Formula  Symmetry  Case  Functional  Remark  Result
BGaAlSb$_{3}$  P3m1, trigonal  -  PET-MAD-S 1.6 (machine-learned potential)  -  bulk elastic modulus 60 GPa
Mg$_{6}$SiSnGe  Imm2, orthorhombic  +0.8% biaxial strain in the (010) plane  PBE  -  atomic volume 23.5 Å^3/atom
Cu2ZnPbS4  I-42m  -  PET-OMAD-S (machine-learned potential)  -  arithmetic mean of the Voigt and Reuss shear moduli 24.43 GPa; Young's modulus E in the Hill approximation 65.60 GPa; E − E(I-4) 4.06 meV/atom; polycrystalline Poisson's ratio ν (Hill average) 0.343; polycrystalline longitudinal elastic wave velocity v$_{l}$ 4.329 km s⁻¹; speed of sound (shear waves, polycrystal) 2.118 km s⁻¹
MoVTe4  P-6m2  -  LDA  -  DOS near E$_{F}$ (about ±0.2 eV) 0.461 states/eV per atom; spin polarization around the Fermi energy -11.90 %; largest atomic spin magnetic moment 0.579 Bohr magnetons
L12 Pd$_{3}$Pt  -  -  PBE  doubtful  Fermi-surface average of v$_{F}$ 2.466 10⁵ m/s
TiCo$_{3}$Al$_{2}$  P-3m1, trigonal  -  r2SCAN  -  calculated energy gap 0.00 eV
CaB$_{2}$PtO$_{6}$  R-3, rhombohedral  +0.5% biaxial strain in the (10-10) plane  PBE  -  atomic volume 11.0 Å^3/atom
Y$_{3}$CH$_{5}$  P-62m, hexagonal  -  SevenNet-l3i5 (machine-learned potential)  without LO-TO splitting  ω$_{max}$(Γ) 1401 cm-1
InGa$_{3}$N$_{4}$  Cm, monoclinic  +3% biaxial strain in the (100) plane  PBEsol  -  energy difference ΔE with respect to the unstrained lattice 23.23 meV/atom; mean in-plane stress σ$_{∥}$ (positive = tensile) 9.563 GPa
Cd$_{8}$S$_{4}$Te$_{3}$Se  P3m1, trigonal  -  PBE+D3(BJ)  doubtful: it includes the strain energy of another functional's geometry  ΔE$_{f}$ -0.49 eV/atom
MoFeNi$_{2}$P$_{2}$  Amm2, orthorhombic  +2% biaxial strain in the (001) plane  PBEsol  -  net magnetic moment μ 0.31 μB per atom
PbTe  -  sheet  PBEsol  without LO-TO splitting  ω$_{max}$(Γ) 133 cm-1
TiBr$_{2}$  -  isolated sheet, +1.2% uniaxial strain along a shortest lattice vector  PBEsol+SOC  -  ionization potential (IP) 4.38 eV
Si5C4Ge  Imm2  -2.25% biaxial strain in the (001) plane, other dimensions held  LDA  -  DOS near E$_{F}$ (about ±0.2 eV) 0.088 states/eV per atom
Sc$_{3}$GaN$_{4}$  Cmmm, orthorhombic  -  MACE-MPA-0+D3(BJ) (machine-learned potential)  -  atomic volume 10.8 Å^3/atom
TiMoAl6  P4/mmm  -  PBE  -  D(E$_{F}$) 0.344 states/eV per atom